Simulation summary

compound  space group  system  theory  remark  CBM depth below vacuum [eV]  experiment
CsNiI3  P63/mmc  (10-10) surface, ending in Cs over I, from the bulk band edges  HSE06  -  2.90  -
CsNH₄O(0 1 1) surface  P2₁/c  terminated by H (out of NH₂O), with NHO (out of NH₂O) and CsH beneath, from the bulk band edges  r2SCAN+rVV10  -  -0.08  -
orthorhombic gadolinium pyrosilicate(1 0 0) surface  Pnma  Si-terminated, with 2 O beneath, from the bulk band edges  HSE06  -  0.77  -
SnPtTe(1 0 0) surface  P2₁3  SnTe-terminated, with 2 Pt beneath, from the bulk band edges  r2SCAN  -  4.63  -
LaMn4O(BO3)3  Cm  (010) surface, ending in O over B, from the bulk band edges  HSE06  -  3.51  -
TeSe2  R-3m  (10-110) surface, ending in Se over Te, from the bulk band edges  r2SCAN+rVV10  -  5.12  -
Ag₃SbSe₂S₂(0 0 1) surface  C2  terminated by half a layer of Ag, with Se beneath, from the bulk band edges  r2SCAN+rVV10  -  4.98  -
copper(I) thiocyanate(101̄0) surface  P6₃mc  CuSCN-terminated, with CuSCN beneath, from the bulk band edges  r2SCAN  -  2.72  -
CaFe₂Ti₂P₆O₂₄(011̄2) surface  R3  terminated by CaO (out of CaO₃), with O beneath, from the bulk band edges  r2SCAN  -  6.63  -
NiMg₇O₈(1 0 0) surface  P4/mmm  Mg₄O₄-terminated, with Mg₃NiO₄ beneath, from the bulk band edges  r2SCAN+U  -  0.97  -
ZrSrSi₂O₇(3 0 2̄) surface  P2₁/c  SrZrSiO₄-terminated, with O beneath, from the bulk band edges  HSE06  -  0.81  -
tetragonal yttrium tantalate(0 0 1) surface  I4₁/a  terminated by 2 O, with YTa beneath, from the bulk band edges  HSE06  -  2.51  -
6H-perovskite CaBa₃Sb₂O₉(0 0 1) surface  -  terminated by half a layer of Ca, with O beneath, from the bulk band edges  HSE06  -  -0.24  -
antimony pentoxide(1 0 0) surface  C2/c  O-terminated, with Sb beneath, from the bulk band edges  HSE06  -  6.60  -
CdMgSi₂As₄(1 1 0) surface  I4̄  As-terminated, with CdSi beneath, from the bulk band edges  r2SCAN  -  3.82  -
Ga₂BaSiS₆(0 1 0) surface  P1  S-terminated, with Ga beneath, from the bulk band edges  r2SCAN  -  4.06  -
ScCu₂O₄(1 1 1̄) surface  C2/c  O-terminated, with ScO beneath, from the bulk band edges  HSE06  -  4.83  -
LiGeTaO₅(1 1 0) surface  C2/c  Ge-terminated, with LiO₂ beneath, from the bulk band edges  HSE06  -  2.95  -
Zn₄B₆O₁₂S(1 0 0) surface  I4̄3m  terminated by half a layer of B, with 2 Zn beneath, from the bulk band edges  HSE06  -  2.31  -
NaCl-type barium telluride(2 1 0) surface  -  BaTe-terminated, with BaTe beneath, from the bulk band edges  HSE06  -  2.50  BaTe (cubic, Fm-3m): electron affinity 1.43 eV (298 K)
C14H20CuN4O12Zn  P-1  (10-2) surface, ending in half a plane of H4O2 over HO, from the bulk band edges  r2SCAN+rVV10  -  3.77  -
VMg₃O₄(2 0 1) surface  Cmmm  VMg3O4-terminated, with VMg3O4 beneath, from the bulk band edges  r2SCAN+U  -  -0.13  -
CuCoO3  R-3  (01-12) surface, ending in 2 O over CuCo, from the bulk band edges  HSE06  -  4.76  -
jeppeite (K2Ti6O13)  C2/m  (010) surface, ending in K2Ti6O13 over K2Ti6O13, from the bulk band edges  HSE06  -  2.70  -
neodymium perchlorate(101̄0) surface  P6₃/m  terminated by half a layer of O, with half a layer of O and Cl beneath, from the bulk band edges  r2SCAN  4f levels left out  3.53  -
SRO(0 0 1) surface  P2₁/m  O-terminated, with RuO beneath, from the bulk band edges  HSE06  -  3.32  -
BiSrS₂F(1 0 0) surface  P4/nmm  BiSrS2F-terminated, with BiSrS2F beneath, from the bulk band edges  r2SCAN+rVV10  -  3.91  -
Zn₆Ba₃Si₄TeO₂₀(1 1 0) surface  C2/m  O-terminated, with Zn (out of ZnO) and O beneath, from the bulk band edges  r2SCAN  -  3.14  -
zinc disulfide(1 1 0) surface  Pa3̄  S-terminated, with Zn₂S₂ beneath, from the bulk band edges  r2SCAN  -  3.66  -
BiAg₃Te₃(101̄0) surface  R3̄  BiAg3Te3-terminated, with BiAg3Te3 beneath, from the bulk band edges  HSE06  -  4.04  -
Pb5(PO4)3Cl  P63/m  (10-10) surface, ending in Pb over 2 O, from the bulk band edges  HSE06  -  1.95  -
pekovite (SrSi₂B₂O₈)  -  (1 0 0) surface, terminated by O (out of 3 O), with 2 B, 2 O (out of 3 O), 2 O, Sr, 2 O, 2 Si, O, O, 2 Si, 2 O, Sr, 2 O and 3 O beneath, from the bulk band edges  HSE06  -  0.46  -